DFT results

[BEEF-vdW] ZnCd2MgTe4 (R3m, #160): directionally averaged hole effective mass (harmonic mean) = 0.203 m_e